First-principles data

Compound & System & Method & Ionization energy [eV] \\
\hline
Se$_3$Zr & 2D sheet, ε$_{biax}$ = +0.8% in plane & optB86b-vdW & 5.5 \\